First-principles data

HSE06 run on single Ge vacancy in the near-interface region of HfO₂ on (001)-oriented Ge, 0.5 Å into the Ge from interface 1, the upper (001) face of Ge against HfO2, at a site bonded to 2 Ge + 2 O (remark: one site in one model) finished: net spin moment (charge state -1) = 1 μB, shortest distance across the vacancy, O-Ge (charge state -1) = 1.77 Å, largest Hirshfeld spin of one atom, on Ge (charge state -1) = 0.11 μB
HSE06+D3(BJ) run on S_O near the a-Al₂O₃/monolayer MoS₂ interface, a-Al₂O₃ side, 3.6 Å from interface 1, site with 3 Al nearest neighbors (remark: one site in one model) finished: net spin moment (charge state 0) = 0.00 μB, length of the S atom's shortest bond, to Al (charge state 0) = 2.198 Å, intrinsic atomic orbital (IAO) charge of the S atom (charge state 0) = -0.44 e